pyrochlore bismuth iridate, r2SCAN-optimized geometry / DFT (PBEsol) / average Fermi velocity 3.24 ×10⁵ m/s
In<sub>3</sub>MgSr [I-4m2, #119], r2SCAN-optimized geometry / r2SCAN+SOC / average Fermi velocity 9.35 ×10⁵ m/s
BaLi<sub>2</sub>Si [Pmmn, #59], r2SCAN-relaxed structure, a < c < b / r2SCAN+SOC (remark: its Fermi surface is small, so slight doping could change this greatly) / average Fermi velocity 2.73 ×10⁵ m/s
AuCa [Cmcm, #63], r2SCAN-relaxed structure, a < c < b / DFT (PBEsol) / average Fermi velocity 6.60 ×10⁵ m/s
RuTaTe<sub>4</sub> [Pmn2<sub>1</sub>, #31], r2SCAN-optimized geometry with lattice parameters a < b < c / DFT (PBEsol) (remark: without dispersion, so weakly bound layers or chains may lie too far apart) / average Fermi velocity 2.57 ×10⁵ m/s
EuGe2-type barium disilicide, r2SCAN-optimized geometry / DFT (r2SCAN) / average Fermi velocity 6.73 ×10⁵ m/s
Ru<sub>2</sub>CaAs<sub>2</sub> [I4/mmm, #139], r2SCAN-optimized geometry / LAK / average Fermi velocity 6.39 ×10⁵ m/s
Nb<sub>5</sub>Si<sub>3</sub>B [P6<sub>3</sub>/mcm, #193], r2SCAN-optimized geometry / DFT (r2SCAN) / average Fermi velocity 4.15 ×10⁵ m/s